DFT results

NbW (space group Cmmm) by PET-OMAD-S (machine-learned potential) -> energy difference ΔE with respect to the Cmme phase -9.110 meV atom⁻¹